First-principles data

cubic K₂SiCl₆ in Fm-3m by evGW0 => theoretical E_g 6.48 eV